Simulation summary

Crystal  Case  Theory  Remark  Result
threefold-coordinated Si atom with one dangling bond and three O neighbours, near the interface between SiO2 and Si0.5Ge0.5(001) strained to the Si lattice  3.6 Å into the amorphous SiO2 from interface 2, total charge 0, reaction: Si-H + HF → Si-F + H2  r2SCAN+rVV10 + transition-state theory with a kT/h prefactor  one path at one site in one model; the reactants have a lower arrangement; not checked against measurements  lg(kf/s⁻¹), ZPE-corrected, at 125 °C -0.1; lg(kf/s⁻¹), ZPE-corrected, at 400 °C 5.4
unsaturated bond on a Si atom bonded to three O atoms, close to the interface of SiO2 on Si(001)  3.1 Å into the amorphous SiO2 from interface 1, total charge 0, reaction: Si-F + H2O → Si-OH + HF  r2SCAN + transition-state theory with a kT/h prefactor  one path at one site in one model; not checked against measurements  lg(kf/s⁻¹), ZPE-corrected, at 125 °C -3.7; lg(kf/s⁻¹), ZPE-corrected, at 400 °C 3.3; base-10 logarithm of the reverse rate constant (s⁻¹) including zero-point energy at 125 °C 1.2; base-10 logarithm of the reverse rate constant (s⁻¹) including zero-point energy at 400 °C 6.2
silicon dangling bond with C_2O back-bonds near the interface of a SiO2 layer on 3C-SiC(001)  0.8 Å into the 3C-SiC from interface 1, total charge 0, reaction: Si• + HF → Si-F + H  HSE06 + transition-state theory with a kT/h prefactor  one path at one site in one model; the released atom ends up bonded, not free; not checked against measurements  lg(kf/s⁻¹), ZPE-corrected, at 125 °C -5.9; lg(kf/s⁻¹), ZPE-corrected, at 400 °C 2.0